Simulation summary

Formula & Case & Method & Remark & Result \\
\hline
a-SiO$_{2}$ with an OH site density of 4.1 sites/nm² & reaction O-H* + MoCl5 → O-MoCl4* + HCl at a full inhibitor layer of CF3COOH (bound by CF3COOH + OH* → C2O2F3* + H2O; 3.4 per nm²), less one molecule per cell,, 1.45 nm² cell & r2SCAN+rVV10 & one patch of a glass that a learned potential made; the slab has a lower form & Bader charge of the reacting O atom at the transition state -1.39 e; Bader charge of the reacting H atom at the transition state 0.51 e; Bader charge of the reacting Mo atom at the transition state 2.19 e; Bader charge of the reacting Cl atom at the transition state -0.46 e \\
bare (0001) surface of α-Al$_{2}$O$_{3}$ & reaction SiMe3Cl → SiMe3* + Cl* (dissociative adsorption), 1.37 nm² cell & r2SCAN+rVV10 & - & Bader charge of the reacting O atom at the transition state -1.69 e; Bader charge of the reacting Al atom at the transition state 2.57 e; Bader charge of the reacting Si atom at the transition state 2.80 e; Bader charge of the reacting Cl atom at the transition state -0.79 e \\
a-HfO$_{2}$ with an OH site density of 6.7 sites/nm² & reaction HfCl4 → HfCl3* + Cl* at a full inhibitor layer of butylphosphonic acid (bound by BuPO3H2 + OH* → PC4H10O3* + H2O; 3.3 per nm²), less one molecule per cell,, 1.19 nm² cell & r2SCAN+rVV10 & an unconfirmed saddle; one patch of a glass that a learned potential made & Bader charge of the reacting O atom at the transition state -1.30 e; Bader charge of the reacting Cl atom at the transition state -0.72 e \\